Simulation summary

formula, case, method, remark, result
Et2S adsorbed on α-cristobalite SiO2(101) with 4.9 single silanols per nm², "coverage 0.61 per nm², intact", r2SCAN+rVV10, -, "length of the shortest O-H···S H-bond, measured from the surface H atom to the acceptor 2.11 angstrom"
HNMe2 adsorbed on β-Si3N4(0001) with 6.0 F and 6.0 NH per nm², associative (non-dissociative) adsorption at 0.67 nm⁻², r2SCAN+rVV10, -, "shortest hydrogen bond donated by surface N-H groups, H···N distance 1.96 angstrom"
adsorbed HCl on an unsupported WSe₂ monolayer, associative (non-dissociative) adsorption at 0.66 nm⁻², r2SCAN+rVV10, -, "Cl-H(ads)···Se hydrogen bond length (shortest, H···Se) 2.56 angstrom; largest Cl-H bond length change upon adsorption 0.011 angstrom"
"1,3-diisopropyltriazene adsorbed on hydroxylated α-Al2O3(0001), with 15.3 bridging OH per nm²", associative (non-dissociative) adsorption at 0.73 nm⁻², r2SCAN+rVV10, -, "N-H(ads)···O hydrogen bond length (shortest, H···O) 1.84 angstrom; maximum adsorption-induced N–N bond length change -0.023 angstrom; largest N-H bond length change upon adsorption 0.018 angstrom"
"NEt3 adsorbed on TiN(111), with a full layer of NH in the places of the next N", "coverage 1.08 per nm², intact", r2SCAN+rVV10, an idealized termination, "shortest hydrogen bond donated by surface N-H groups, H···N distance 2.16 angstrom; largest C-H bond length change upon adsorption -0.013 angstrom"
"H₂O on OH/H-terminated Si(100)-(2×1), one of each per dimer, with the OH groups all on one side of the dimer row", associative (non-dissociative) adsorption at 0.85 nm⁻², r2SCAN+rVV10, -, "shortest hydrogen bond donated by surface O-H groups, H···O distance 1.70 angstrom; largest O-H bond length change upon adsorption 0.016 angstrom"
"MeOH adsorbed on GaN(0001), with NH2 on three in four of the top Ga atoms and NH3 on the rest", associative (non-dissociative) adsorption at 0.95 nm⁻², r2SCAN+rVV10, the slab has an unscreened polarization field, "O-H(ads)···N hydrogen bond length (shortest, H···N) 1.85 angstrom; largest O-H bond length change upon adsorption 0.025 angstrom; largest C-H bond length change upon adsorption 0.003 angstrom; largest C-O bond length change upon adsorption -0.003 angstrom"
CoCp(CO)2 adsorbed on amorphous InGaZnO4 with 6.9 OH per nm², "coverage 0.86 per nm², intact", r2SCAN+rVV10, "one small patch, and a learned potential made the glass; the surface is metastable, as it has a lower form", "shortest hydrogen bond donated by surface O-H groups, H···O distance 2.07 angstrom; largest Co-C bond length change upon adsorption 0.048 angstrom; maximum adsorption-induced C–C bond length change 0.034 angstrom"